At the DFT (LDA) level, a 2D sheet of AsO4P in Pnma (thickness of 2 layers) shows an EA of 5.0 eV.
At the rSCAN level, the (110) surface of ScInN2 in P4/mmm (6.8 Å film) (remark: doubtful: it includes the strain energy of another functional's geometry) shows a surface energy γ of 1.1 J/m².
According to PBE+D3, a sheet of BiSbTe3 in R3m (2 layers) has an EA of 4.4 eV.
At the PW91 level, CdMgO6Zn4 in Cm shows a calculated widest gap in the density of states around EF of 0.910 eV and a calculated energy of the lowest unoccupied state relative to the highest occupied state of 0.910 eV.
At the PBEsol0 level, a (1 0 0)-oriented CGe4Si5 surface in Imm2 (thickness t = 3.7 Å) shows a calculated lowest direct bandgap of 2.092 eV.
According to DFT (r2SCAN), a (11-20)-oriented ordered Ga0.75Al0.25As surface in R3m (thickness t = 6.0 Å) has an EA of 4.9 eV.
According to DFT (PBE), a sheet of GeSb2SeTe3 (remark: doubtful) has an EA of 4.9 eV.
At the PET-OMat-S (machine-learned potential) level, Al2B3GaN6 in Cm shows a mean atomic volume of 8 Å³/atom.
At the LDA+U level, an Au-for-Zn substitution (Au_Zn) (6-fold site) in tetragonal O4TiZn2 (1 of 8 replaced) (remark: doubtful: the k-mesh, or the interpolation on it, may be too coarse) shows a total spin moment per cell of 0.110 μB and a maximum site-projected spin moment of 0.053 μB.
According to HSE06@PBE, a thin film exposing the (11-20) face of Cd2ClP (≈9-Å-thick layer with the outermost P substituted by Sb, indices in the ordered crystal's lattice basis) has a VBM depth below vacuum of 5.4 eV.
At the BLYP level, a (1 1 0)-oriented C1b MnPtSb surface (thickness t = 4.4 Å) shows a density of electronic states g(E) within roughly 0.2 eV on either side of the Fermi level of 0.670 states/eV per atom, a spin polarization P close to the Fermi level of 54.04 % and a maximum site-projected spin moment of 4.067 μB.
At the SevenNet-0 (machine-learned potential) level, neutral antisite Y on the Sn sublattice (Y_Sn) in AuCu3-type Sn3Y in Pm-3m (32-atom supercell, Y-rich conditions) shows a formation energy E_f of -2.1 eV.